DFT results

Within GGA-PBEsol, Au₆Mn₅ in No. 71 (at p = 8 GPa) is found to have a maximum first-shell bond length around gold of 2.816 Å and a ΔV/V of -5.253 %. Within GGA-PBEsol, FeAu2In in Pmmm (-1.5% uniaxial strain along [100]) is found to have a maximum first-shell bond length around gold of 2.899 Å and an average lateral strain of 0.624 %. Within r²SCAN, HfTiAu8Zn6 in Cmmm (-1.2% uniaxial strain along [100]) is found to have a maximum first-shell bond length around gold of 3.432 Å and an average lateral strain of 0.604 %. Within HSE06, CdAuF₅ in No. 2 is found to have a maximum first-shell bond length around gold of 1.923 Å.